Q: What does r2SCAN give for Ta11OsSi24 in C2, No. 5?
A: The net moment is 0.00 μB per atom.

Q: What does r2SCAN give for CaAu12 in I4/mmm, No. 139?
A: The net moment is 0.00 μB per atom.

Task: estimate the r2SCAN+U result for CoTeO3 in Pnma, No. 62.
Answer: net moment 0.00 μB per atom

In the lab, Ni2MnGa (Fm-3m) shows a saturation moment per atom of 1.05 μB.
Task: estimate the r2SCAN result for L21 Ni2MnGa.
Answer: net moment 1.19 μB per atom

Task: estimate the r2SCAN result for Pr(OH)3 in P63/m, No. 176 (remark: 4f moments left out).
Answer: net moment 0.00 μB per atom

Q: What does HSE06 give for InAsTe3 in P21/m?
A: The net moment is 0.00 μB per atom.

Q: What does HSE06 give for YIn(PO4)2 in I-4m2, No. 119?
A: The net moment is 0.00 μB per atom.

Task: estimate the r2SCAN+rVV10 result for SrCd3O4 in Pm-3m, No. 221.
Answer: net moment 0.00 μB per atom

Task: estimate the r2SCAN result for TbCu4Au in F-43m, No. 216 (remark: 4f moments left out).
Answer: net moment 0.00 μB per atom

Task: estimate the r2SCAN result for LiGa in Fd-3m.
Answer: net moment 0.00 μB per atom

Task: estimate the r2SCAN+rVV10 result for BaZnO2 in Cmcm.
Answer: net moment 0.00 μB per atom

Q: What does r2SCAN+rVV10 give for Cs3Hg6Bi in R3m?
A: The net moment is 0.00 μB per atom.

Q: What does r2SCAN+rVV10 give for V5Mo4Al in C2/m, No. 12?
A: The net moment is 0.00 μB per atom.

Q: What does r2SCAN give for LiSr2O2Cl in R-3m?
A: The net moment is 0.00 μB per atom.

Task: estimate the HSE06 result for wurtz-stannite Ag2CdSiS4.
Answer: net moment 0.00 μB per atom

Q: What does r2SCAN+rVV10 give for Nd5CSe4 in I4/m, No. 87 (remark: 4f moments left out)?
A: The net moment is 0.00 μB per atom.

Task: estimate the r2SCAN result for Fe2TeO6 in P42/mnm.
Answer: net moment 0.00 μB per atom

Task: estimate the r2SCAN result for Y2Co2In in P4/mbm.
Answer: net moment 0.40 μB per atom

Task: estimate the HSE06 result for AgSbS in Pnma, No. 62.
Answer: net moment 0.00 μB per atom

Task: estimate the HSE06+D3 result for stannite Ag2ZnSnS4.
Answer: net moment 0.00 μB per atom

Task: estimate the r2SCAN result for La2YNi in Pnma, No. 62 (remark: the magnetic order is undecided).
Answer: net moment 0.08 μB per atom

Task: estimate the LDA result for Ta4Nb2C5 in C2/m, No. 12.
Answer: net moment 0.00 μB per atom

Q: What does r2SCAN give for HfNb2C3 in P-3m1?
A: The net moment is 0.00 μB per atom.

Q: What does r2SCAN give for YV3O9 in C2/c, No. 15?
A: The net moment is 0.00 μB per atom.

Task: estimate the HSEsol result for Ti4V7MoO28 in P1.
Answer: net moment 0.03 μB per atom

Q: What does HSE06 give for MgAl2GeN4 in I-42m, No. 121?
A: The net moment is 0.00 μB per atom.

Q: What does r2SCAN give for YNi3Si2 in C2/m, No. 12 (remark: the magnetic order is undecided)?
A: The net moment is 0.05 μB per atom.

Task: estimate the r2SCAN result for YPd2In2 in P21/m, No. 11.
Answer: net moment 0.00 μB per atom

Task: estimate the r2SCANh result for Ca3Bi2Ge3O12 in Ia-3d, No. 230.
Answer: net moment 0.00 μB per atom

Task: estimate the r2SCAN+rVV10 result for Cu2InGaS4 in I-42m, No. 121.
Answer: net moment 0.00 μB per atom

Q: What does r2SCAN give for Ag9Ge2O8(NO3) in P1, No. 1?
A: The net moment is 0.00 μB per atom.

Task: estimate the r2SCAN result for Sc2Nb3Si3 in Amm2, No. 38.
Answer: net moment 0.00 μB per atom